{"formula": "amorphous In-Ga-Zn-O (In:Ga:Zn = 1:1:2)", "case": "O atom (bonded to 1 In, 1 Ga and 1 Zn at 1.80 to 2.12 Å), defect-free quenched configuration #7", "xc": "LAK on r2SCAN geometries", "remark": "such values missed their lab check; a learned potential made the glass", "¹⁷O quadrupolar coupling constant C_Q [MHz]": 4.89}
{"formula": "amorphous In-Ga-Zn-O (In:Ga:Zn = 3:2:1)", "case": "O atom (bonded to 2 In, 1 Ga and 1 Zn; 3.79 Å from the defect) at interstitial H (charge +1; as a hydroxyl; nearest metals Zn at 2.4 Å, In at 2.5 Å, Zn at 2.5 Å, Ga at 2.6 Å and Zn at 2.7 Å)", "xc": "r2SCAN", "remark": "such values missed their lab check; a learned potential made the glass", "¹⁷O quadrupolar coupling constant C_Q [MHz]": -3.02, "electric-field-gradient (EFG) asymmetry η": 0.60}
{"formula": "amorphous In-Ga-Zn-O (In:Ga:Zn = 2:1:3)", "case": "O atom (bonded to 1 In and 3 Zn; to 2 In and 2 Zn without the defect; 2.82 Å from the defect) at interstitial H (charge -1; as a hydroxyl; nearest metals Zn at 2.5 Å, Zn at 2.6 Å, In at 2.8 Å, Ga at 3.0 Å and In at 3.2 Å)", "xc": "LAK on r2SCAN geometries", "remark": "such values missed their lab check; a learned potential made the glass; it may ionize in a larger cell; metals trap two of the electrons, and in HSE06 such forms are almost never as stable as charge +1; includes a lasting rearrangement of the glass; the sign means little, as η is near 1", "¹⁷O quadrupolar coupling constant C_Q [MHz]": -1.27}
{"formula": "amorphous InGaZnO4 of low density (4.75 g/cm³)", "case": "O atom (bonded to 2 In and 1 Ga; 3.44 Å from the defect) at an O vacancy (charge +2; the missing O was bonded to 2 Ga and 2 Zn; nearest metals Ga at 1.7 Å, Zn at 2.1 Å, Ga at 2.5 Å, Zn at 2.7 Å and Ga at 3.1 Å)", "xc": "HSE06 on r2SCAN geometries", "remark": "such values missed their lab check; a learned potential made the glass; includes a lasting rearrangement of the glass", "¹⁷O quadrupolar coupling constant C_Q [MHz]": -5.47}
{"formula": "amorphous gallium zinc oxide with an atomic Ga:Zn ratio of 1:5", "case": "O atom (bonded to 4 Zn; 3.71 Å from the defect) at interstitial H (charge +1; as a hydroxyl; nearest metals Zn at 2.3 Å, Zn at 2.3 Å, Zn at 2.5 Å, Zn at 2.6 Å and Zn at 2.6 Å)", "xc": "HSE06 on r2SCAN geometries", "remark": "such values missed their lab check; a learned potential made the glass; the sign means little, as η is near 1", "¹⁷O quadrupolar coupling constant C_Q [MHz]": -1.60}
{"formula": "amorphous In-Ga-Zn-O (In:Ga:Zn = 10:1:1)", "case": "O atom (bonded to 2 In and 1 Zn; to 3 In and 1 Zn without the defect; 3.31 Å from the defect) at an O vacancy (charge +2; the missing O was bonded to 2 In and 1 Zn; nearest metals In at 2.4 Å, Zn at 2.5 Å, In at 2.6 Å, In at 3.3 Å and In at 3.6 Å)", "xc": "HSE06 on r2SCAN geometries", "remark": "such values missed their lab check; a learned potential made the glass; the structure isn't a minimum in HSE06; includes a lasting rearrangement of the glass", "¹⁷O quadrupolar coupling constant C_Q [MHz]": 5.95}
{"formula": "amorphous In-Ga-Zn-O (In:Ga:Zn = 1:2:1)", "case": "O atom (bonded to 2 In and 2 Ga at 1.88 to 2.30 Å), defect-free quenched configuration #7", "xc": "LAK on r2SCAN geometries", "remark": "such values missed their lab check; a learned potential made the glass", "¹⁷O quadrupolar coupling constant C_Q [MHz]": -2.82}
{"formula": "amorphous indium zinc oxide with an atomic In:Zn ratio of 2:1", "case": "O atom (bonded to 4 In; 2.43 Å from the defect) at interstitial H (charge +1; as a hydroxyl; nearest metals Zn at 2.5 Å, In at 2.6 Å, In at 2.6 Å, Zn at 2.7 Å and In at 2.8 Å)", "xc": "HSE06 on r2SCAN geometries", "remark": "such values missed their lab check; a learned potential made the glass; the sign means little, as η is near 1", "¹⁷O quadrupolar coupling constant C_Q [MHz]": 1.72}
{"formula": "amorphous In-Ga-Zn-O (In:Ga:Zn = 5:1:3)", "case": "O atom (bonded to 2 In, 1 Ga and 1 Zn; 2.79 Å from the defect) at an O vacancy with one H 3.8 Å away (charge -1; as H on metal; the missing O was bonded to 1 Ga and 2 Zn; the metals nearest to the vacant site are In at 1.6 Å, In at 1.8 Å, Zn at 1.9 Å, Zn at 3.5 Å and In at 3.6 Å)", "xc": "HSE06 on r2SCAN geometries", "remark": "such values missed their lab check; a learned potential made the glass; it may ionize in a larger cell; metals trap two of the electrons, and in HSE06 such forms are almost never as stable as charge +1", "¹⁷O quadrupolar coupling constant C_Q [MHz]": 3.57}
{"formula": "amorphous In2O3", "case": "O atom (bonded to 4 In; 3.78 Å from the defect) at an O vacancy (charge 0; the missing O was bonded to 4 In; nearest metals In at 1.9 Å, In at 2.1 Å, In at 2.3 Å, In at 2.8 Å and In at 3.9 Å)", "xc": "r2SCAN", "remark": "such values missed their lab check; a learned potential made the glass; the structure isn't a minimum in HSE06; it may ionize in a larger cell", "¹⁷O quadrupolar coupling constant C_Q [MHz]": -2.05, "electric-field-gradient (EFG) asymmetry η": 0.38}
{"formula": "amorphous In-Ga-Zn-O (In:Ga:Zn = 1:3:2)", "case": "O atom (bonded to 2 Ga and 1 Zn at 1.83 to 2.01 Å), defect-free quenched configuration #6", "xc": "r2SCAN with semicore states", "remark": "such values missed their lab check; a learned potential made the glass", "¹⁷O quadrupolar coupling constant C_Q [MHz]": -3.75}
{"formula": "amorphous In-Ga-Zn-O (In:Ga:Zn = 3:1:1)", "case": "O atom (bonded to 3 In; 3.99 Å from the defect) at interstitial H (charge -1; as a hydroxyl; nearest metals Zn at 2.6 Å, In at 2.9 Å, In at 2.9 Å, Ga at 3.0 Å and In at 3.1 Å)", "xc": "r2SCAN", "remark": "such values missed their lab check; a learned potential made the glass; it may ionize in a larger cell; metals trap two of the electrons, and in HSE06 such forms are almost never as stable as charge +1", "¹⁷O quadrupolar coupling constant C_Q [MHz]": 3.71, "electric-field-gradient (EFG) asymmetry η": 0.64}
{"formula": "amorphous Ga2O3", "case": "O atom (bonded to 3 Ga; 2.64 Å from the defect) at an O vacancy holding one H (charge +1; as H on metal; the missing O was bonded to 3 Ga; nearest metals Ga at 1.6 Å, Ga at 2.8 Å, Ga at 3.0 Å, Ga at 3.1 Å and Ga at 3.3 Å)", "xc": "HSE06 on r2SCAN geometries", "remark": "such values missed their lab check; a learned potential made the glass", "¹⁷O quadrupolar coupling constant C_Q [MHz]": 5.05}
{"formula": "amorphous Ga-Zn oxide (Ga:Zn = 5:1)", "case": "O atom (bonded to 3 Ga; 3.03 Å from the defect) at interstitial H (charge -1; as a hydroxyl; nearest metals Zn at 2.5 Å, Ga at 2.5 Å, Ga at 2.6 Å, Ga at 2.6 Å and Ga at 2.8 Å)", "xc": "LAK on r2SCAN geometries", "remark": "such values missed their lab check; a learned potential made the glass; metals trap two of the electrons", "¹⁷O quadrupolar coupling constant C_Q [MHz]": 4.50}
{"formula": "amorphous indium gallium oxide with an atomic In:Ga ratio of 1:5", "case": "O atom (bonded to 2 In and 2 Ga; 3.97 Å from the defect) at an O vacancy (charge +2; the missing O was bonded to 1 In and 2 Ga; nearest metals Ga at 1.7 Å, Ga at 2.3 Å, In at 2.5 Å, Ga at 3.0 Å and Ga at 3.2 Å)", "xc": "r2SCAN", "remark": "such values missed their lab check; a learned potential made the glass; the sign means little, as η is near 1", "¹⁷O quadrupolar coupling constant C_Q [MHz]": 2.04, "electric-field-gradient (EFG) asymmetry η": 0.97}
{"formula": "amorphous indium zinc oxide with an atomic In:Zn ratio of 5:1", "case": "O atom (bonded to 3 In at 2.18 to 2.26 Å), defect-free quenched configuration #4", "xc": "LAK on r2SCAN geometries", "remark": "such values missed their lab check; a learned potential made the glass", "¹⁷O quadrupolar coupling constant C_Q [MHz]": 1.94}